First-principles data

When ZnN4H8Cl2 [C2/m] is calculated with r²SCAN+D4, the magnetic moment is 0.00 μB/atom.